{"formula": "hexagonal Ga2S3", "xc": "DFT-r2SCAN", "average Bader charge of Ga [e]": 1.32, "average Bader charge of S [e]": -0.88}
{"formula": "AlHfRhZn", "sg": "#216", "xc": "DFT-r2SCAN", "average Bader charge of Hf [e]": 1.52, "average Bader charge of Rh [e]": -2.27, "average Bader charge of Zn [e]": -0.51, "average Bader charge of Al [e]": 1.27}
{"formula": "Na2PbPuS4", "sg": "#10", "xc": "DFT-r2SCAN", "average Bader charge of Na [e]": 0.87, "average Bader charge of Pb [e]": 1.06, "average Bader charge of Pu [e]": 1.96, "average Bader charge of S [e]": -1.19}
{"formula": "Te6Tl9Y", "sg": "#87", "xc": "r²SCAN+rVV10", "average Bader charge of Tl [e]": 0.39, "average Bader charge of Y [e]": 1.85, "average Bader charge of Te [e]": -0.90}
{"formula": "As4Ni4Ti3", "sg": "#6", "xc": "DFT-r2SCAN", "average Bader charge of Ti [e]": 1.44, "average Bader charge of Ni [e]": -0.18, "average Bader charge of As [e]": -0.90}
{"formula": "MoS6Ta2", "sg": "#12", "xc": "r²SCAN+rVV10", "average Bader charge of Ta [e]": 2.04, "average Bader charge of Mo [e]": 1.18, "average Bader charge of S [e]": -0.88}
{"formula": "Ag2AuSnTe4", "sg": "#121", "xc": "r²SCAN+rVV10", "average Bader charge of Ag [e]": 0.11, "average Bader charge of Au [e]": -0.24, "average Bader charge of Sn [e]": 0.77, "average Bader charge of Te [e]": -0.19}
{"formula": "Cs2Fe2K4O5", "sg": "#12", "xc": "r²SCAN+U", "average Bader charge of Cs [e]": 0.76, "average Bader charge of K [e]": 0.80, "average Bader charge of Fe [e]": 1.13, "average Bader charge of O [e]": -1.40}
{"formula": "Ag7Ga2Zn3", "sg": "#69", "xc": "DFT-r2SCAN", "average Bader charge of Ag [e]": -0.16, "average Bader charge of Zn [e]": 0.29, "average Bader charge of Ga [e]": 0.14}
{"formula": "BaAg3In2", "sg": "P6/mmm", "xc": "DFT-r2SCAN", "average Bader charge of Ba [e]": 1.23, "average Bader charge of Ag [e]": -0.45, "average Bader charge of In [e]": 0.07}
{"formula": "BeCa2Ge2O7", "sg": "#113", "xc": "DFT-r2SCAN", "average Bader charge of Ca [e]": 1.64, "average Bader charge of Be [e]": 1.76, "average Bader charge of Ge [e]": 2.41, "average Bader charge of O [e]": -1.41}
{"formula": "Ca2Pt4InAl3", "sg": "P-4m2", "xc": "DFT-r2SCAN", "average Bader charge of Ca [e]": 1.47, "average Bader charge of Pt [e]": -2.24, "average Bader charge of In [e]": 0.49, "average Bader charge of Al [e]": 1.85}